rhombohedral MnPt2Sn4(0001) in R-3m, no. 166, 9.1 Å thick layer by HSE06 → magnetic moment per atom 0.6 Bohr magnetons per atom
monoclinic Au9Sn(010) in C2/m, no. 12, 8.3 Å thick layer by PET-OMat-S (machine-learned potential) → surface energy 0.7 J/m2
Zr3Ir2PdAl3 in P-62m, (10-10) surface, 18.5 Å film by GGA-PBEsol → density of states N(E) averaged over approximately E_F ± 0.2 eV 0.616 states/eV per atom
cubic BaCaRuAlO6 in F-43m, no. 216 by LDA (remark: not the ground state) → magnetic moment per atom 0.1 Bohr magnetons per atom
Pb3TiSn2O9 in P3m1, Bi substituting for Pb (site 3 of 3), 1 in 6 by PET-OMat-S (machine-learned potential) → substitution energy 0.8 eV
RbLiPdF6 in P312 by r²SCAN (remark: doubtful) → electron effective mass m* 6.75 m_e
tetragonal Mg3TaPd4 in P4/mmm, no. 123, vanadium substituting for tantalum, sublattice concentration 1/4 by GGA-PBEsol → density of states N(E) averaged over approximately E_F ± 0.4 eV 0.450 states/eV per atom, spin polarisation of the electronic states near the Fermi level 0.42 %, net spin magnetic moment per cell 0.818 Bohr magnetons, maximum site-projected spin moment 0.757 Bohr magnetons
orthorhombic Nb2Co3Cu(010) in Ama2, no. 40, 4.1 Å thick layer by HSE06 → calculated E_g 0.0 eV